Simulation summary

Formula; Space group; Method; Mean atoms-in-molecules (AIM) charge on Ti [e]; Mean atoms-in-molecules (AIM) charge on Ir [e]; Mean atoms-in-molecules (AIM) charge on N [e]
Ti4IrN2; Cmcm; r²SCAN; 1.50; -2.26; -1.87